DFT results

With HISS, we obtain for MgHgSe2 (#31) a calculated band gap Eg of 1.83 eV. With LDA, we obtain for Y2Se3 (#15) a conduction-band effective mass of 0.30 m_e. Calculations on InAlPBi (#115) with LDA yield a Voigt–Reuss–Hill shear modulus of 24.58 GPa, a Young's modulus E in the Hill approximation of 64.49 GPa, an elastic stiffness coefficient c11 of 92.63 GPa, an elastic stiffness coefficient c12 of 34.23 GPa, an elastic stiffness coefficient c13 of 44.86 GPa and an elastic stiffness coefficient c33 of 81.04 GPa. With r2SCAN, we obtain for BeO (P42/mnm) (-2% uniaxial strain along [110]) an E(ε) − E(0) of 3.239 meV/atom and a σ_uniaxial (tensile > 0) of -7.285 GPa. With DSH, we obtain for oxide argyrodite Li6PO5Br a calculated band gap Eg of 8.98 eV. Calculations on La3YO (#221) (at 1.5 GPa) with r2SCAN+SOC yield a DOS within ~0.2 eV of EF of 0.771 states/eV per atom. Calculations on LiCaAs (#187) with PET-OMat-S (machine-learned potential) yield an incompressibility of 42 GPa. Calculations on CoCN2 (#194) with LDA yield a DOS within ~0.4 eV of EF of 0.451 states/eV per atom.